Calculated properties

tetragonal TaZr2C3 [No. 139], interstitial fluorine atom (F_i)
functional: r²SCAN
change of the cell's net moment with one F atom added: 0.00 μB

monoclinic NbZr5C6 [No. 12], interstitial fluorine atom (F_i)
functional: r²SCAN
change of the cell's net moment with one F atom added: 0.00 μB

rhombohedral ordered In0.5Ga0.5O [No. 166], interstitial fluorine atom (F_i)
functional: r²SCAN
change of the cell's net moment with one F atom added: 0.00 μB

hexagonal ruthenium(VI) oxide [No. 182], interstitial fluorine atom (F_i)
functional: r²SCAN
change of the cell's net moment with one F atom added: 0.00 μB

hexagonal YGdO2 [No. 194], interstitial fluorine atom (F_i)
functional: r²SCAN
change of the cell's net moment with one F atom added: 1 μB

trigonal Mg4Bi2O9 [No. 165], interstitial fluorine atom (F_i)
functional: r²SCAN
change of the cell's net moment with one F atom added: 1 μB

rhombohedral iridium(VI) oxide [No. 167], interstitial fluorine atom (F_i)
functional: r²SCAN
change of the cell's net moment with one F atom added: 0.49 μB